Computed values

With HSE06, we obtain for a Cl-on-O substitution (2-fold site) in PdHgRh2O6 in #65 (1-in-18 replacement) a density of states within about 0.4 eV of the Fermi level of 0.277 states/eV per atom.